First-principles data

We ran DFT (PBEsol) on Zn4NbTi (F-43m) (-3% biaxial strain in the (001) plane) and found that its density of states N(E) averaged over approximately EF ± 0.2 eV is 1.038 states/eV per atom, its E_strain is 24.50 meV/atom and its avg. in-plane stress (+ = tension) is -9.169 GPa. When Al4PdSc5 (P4/mmm) is calculated with r2SCAN meta-GGA (remark: doubtful), the density of states N(E) averaged over approximately EF ± 0.2 eV is 0.364 states/eV per atom. When LiGe2 (R-3m) is calculated with r2SCAN meta-GGA, the density of states N(E) averaged over approximately EF ± 0.2 eV is 0.324 states/eV per atom, the average Fermi velocity is 7.067 10⁵ m/s, the GH is 28.88 GPa, the Young's modulus (Voigt–Reuss–Hill average) is 68.50 GPa, the elastic modulus C11 is 113.2 GPa and the elastic modulus C12 is 28.98 GPa. When SnCu2Zr (P6_3/mmc) (-2.4% biaxial strain in the (0001) plane) is calculated with DFT (PBEsol), the density of states N(E) averaged over approximately EF ± 0.2 eV is 0.203 states/eV per atom, the E_strain is 17.43 meV/atom and the avg. in-plane stress (+ = tension) is -7.045 GPa.